Computed values

the gas-phase dissociation AlH(nPr) → AlH + nPr by r2SCAN-D4//ωB97X-D3(BJ) (remark: not checked against measurements) -> bond dissociation energy at 0 K 1.87 eV